Calculated properties

ZnCd5S2Te4 (space group P3m1); PBEsol (remark: without LO-TO splitting); highest optical phonon frequency at Γ 302 cm^-1